## silver copper palladium oxide Ag<sub>4</sub>CuPd<sub>3</sub>O<sub>8</sub> (space group C2/m)
r²SCAN+U results
formation energy from the elements: -0.45 eV per atom

## BaYb2CoO5 (space group Pnma)
r²SCAN+U results
formation energy from the elements: -2.92 eV per atom

## intermetallic SrAg<sub>2</sub>GaAl (space group P4/nmm)
r2SCAN meta-GGA results
formation energy from the elements: -0.27 eV per atom

## intermetallic Zr<sub>6</sub>PtBi (space group Pm-3)
r2SCAN meta-GGA results
formation energy from the elements: -0.45 eV per atom

## cesium tin iodide Cs<sub>3</sub>Sn<sub>2</sub>I<sub>9</sub> (space group P-3m1)
r²SCAN+rVV10 results
formation energy from the elements: -1.07 eV per atom

## C4H5O2N3 (space group P21)
r²SCAN+rVV10 results
formation energy from the elements: -0.37 eV per atom

## intermetallic CaZn<sub>4</sub>Al<sub>2</sub> (space group I4/mmm)
r2SCAN meta-GGA results
formation energy from the elements: -0.15 eV per atom

## sodium cerium indium bromide NaCeIn<sub>2</sub>Br<sub>6</sub> (space group R3)
r²SCAN+U results
formation energy from the elements: -1.54 eV per atom

## intermetallic MgZrInAl (space group Pmmm)
r2SCAN meta-GGA results
formation energy from the elements: -0.37 eV per atom

## silver copper palladium fluoride Ag<sub>2</sub>CuPdF<sub>6</sub> (space group P2<sub>1</sub>/c)
r²SCAN+U results
formation energy from the elements: -1.46 eV per atom

## intermetallic Ta<sub>3</sub>Mn<sub>7</sub>FeAl (space group P3m1)
r2SCAN meta-GGA results
formation energy from the elements: -0.08 eV per atom

## intermetallic Sc<sub>13</sub>Al<sub>2</sub> (space group P-1)
r2SCAN meta-GGA results
formation energy from the elements: -0.04 eV per atom